First-principles data

a pair of neutral Ti and Cs atoms in vacuum (pair potential normalized to the Coulomb repulsion of the bare nuclei, lowest electronic state obtained) was studied in scalar-relativistic r2SCAN (remark: not checked against measurements; r2SCAN's free Ti atom has a configuration that isn't the lowest in CCSD(T)), where its screening function χ at an internuclear separation of 2.8 Å equals -5.18e-05.
the reaction MoCp(CO)2(NO)* + O* → MoCp(CO)(NO)* + CO2* on Mo(111) was studied in harmonic transition-state theory on optB88-vdW//rev-vdW-DF2 (remark: the same calculation in rev-vdW-DF2 missed its lab check on barriers; a much lower path may exist; only an estimate, as no saddle converged), where its log₁₀(k_1/s⁻¹), forward step, per site with θ = 1 for each adsorbed reactant, T = 200 °C equals -17.1, its log₁₀(k_1/s⁻¹), forward step, per site with θ = 1 for each adsorbed reactant, T = 300 °C equals -11.9, its log₁₀(k_1/s⁻¹), forward step, per site with θ = 1 for each adsorbed reactant, T = 400 °C equals -8.3 and its log10 of the reverse reaction rate per site in s⁻¹ at unit coverages and 300 °C equals -9.1.
An O atom (bonded to 2 In and 1 Zn; to 3 In and 1 Zn without the defect; 2.12 Å from the defect) at an O vacancy (charge +2; the missing O was bonded to 3 In and 2 Zn; nearest metals Zn at 2.2 Å, In at 2.4 Å, In at 2.4 Å, Zn at 2.4 Å and In at 2.6 Å) in amorphous oxide of In and Zn in the atomic ratio 1:2 was studied in HSE06 on r2SCAN geometries (remark: such values missed their lab check; a learned potential made the glass), where its ¹⁷O QCC (C_Q) equals 4.70 MHz.
the gas-phase dissociation SiH(CF3)⁺ → SiH + CF3⁺ was studied in ωB97M-V//ωB97X-D3(BJ) (remark: not checked against measurements), where its fragmentation energy at 0 K equals 2.52 eV.
The reaction Sn* + 4 F* + 3 H2(g) → Sn vacancy + SnH3F(g) + 3 HF(g) at a top Sn atom (originally bonded to 5 O and 1 F) on fluorinated rutile SnO₂(110) (9.3 F/nm²) (surface unit cell of 1.29 nm²) was studied in rev-vdW-DF2//r2SCAN+rVV10 (remark: r2SCAN+rVV10 missed its lab check on which materials etch; sensitive to the slab's thickness), where its overall reaction energy, normalised to the number of atoms removed equals 5.64 eV.
The reaction Si (adatom) + In (top layer) → Si (top layer) + In (adatom) (an adatom's exchange into the top layer) on clean (101̄0) surface of InN (surface cell area 1.61 nm²) was studied in rev-vdW-DF2//r2SCAN+rVV10 (remark: not checked against measurements; a carrier lies partly on the slab's underside), where its reaction energy equals -2.95 eV.
Within ωB97M-V/SMD//B3LYP-D4 with no outer waters, the aqueous [Pb(NH₃)₄(H₂O)]²⁺ ion (roughly square pyramidal, singlet) is found to have a lowest Wiberg bond order from Pb to ammonia of 0.27, a highest Wiberg bond order from Pb to ammonia of 0.39 and a Pb–OH₂ bond order (Wiberg) of 0.12.
Within LAK on r2SCAN geometries, an O atom (bonded to 2 Ga and 1 Zn at 1.85 to 1.94 Å) in amorphous InGaZnO₄ cooled from the melt at 270 K/ps (no defects, quench #6) (remark: such values missed their lab check; a learned potential made the glass) is found to have a ¹⁷O QCC (C_Q) of 4.86 MHz.